At the r²SCAN level, In3 Sc4 Sn1 in Pmm2, No. 25 shows a mean imaginary part of the interband dielectric function from 800 to 2500 nm of 23.

According to r²SCAN, Heusler Ni2TiGa in Fm-3m, No. 225 has an ε′(633 nm) of 16 and an imaginary part of the dielectric constant at a wavelength of 633 nm of 19.